formula	case	theory	remark	result
Ni_ad on free-standing ML 2H-MoS2	-	rev-vdW-DF2	such values missed their lab check	transition level above valence band (+1/0) -0.18 eV; transition level below conduction band (+1/0) 1.91 eV; transition level relative to the vacuum level (+1/0) -6.34 eV
an extra La atom in hydrogenated amorphous silicon carbide (SiC:H) with 42% H	mean over cells' lowest sites	r2SCAN+rVV10 on r2SCAN geometries	not checked against measurements; the glass is a bond-switching model; charge or spin leaves the guest in some cells	transition level above valence band (+1/0) 1.96 eV